DFT results

At the RPBE level, lead ferrotantalate (Pb2FeTaO6) in P4/mmm shows a magnetic moment of 0.43 μB per atom.
At the PBE level, MnNaAs in P4/nmm shows a magnetic moment of 0.00 μB per atom.
Experiment gives PtNi (disordered, Fm-3m) a saturation moment per atom of 0.25 μB (disordered, vibrating sample magnetometer). According to r2SCAN, L10 PtNi in P4/mmm has a magnetic moment of 0.64 μB per atom.
Measurements on Fe2Y (Fd-3m) find a saturation moment per atom of 0.97 μB. At the r2SCAN level, Fe2Y in P6_3/mmc (ferromagnetic) shows a magnetic moment of 1.26 μB per atom.
According to PBEsol, H2CuSiO4 in Pm has a magnetic moment of 0.12 μB per atom.
At the PBE level, Fe2Mo3B in P4_132 shows a magnetic moment of 0.67 μB per atom.
According to PBEsol, ReMgSrBaO6 in F-43m has a magnetic moment of 0.07 μB per atom.
At the PBEsol level, V2TiTaO8 in Cm (biaxially strained by -3% in the (001) plane, cell otherwise fixed) shows a magnetic moment of 0.25 μB per atom.
At the PBE+U level, Ir3GdB3Si in P6_3/m shows a magnetic moment of 0.88 μB per atom.
According to r2SCAN, Ba2HfRuO6 in P4/mmm (+0.8% biaxial strain in the (001) plane) (remark: not the ground state) has a magnetic moment of 0.22 μB per atom.
According to r2SCAN, VLi2K3F9 in Amm2 has a magnetic moment of 0.07 μB per atom.
According to PBE, Ni8Co8Hf6P7 in Fm-3m has a magnetic moment of 0.00 μB per atom.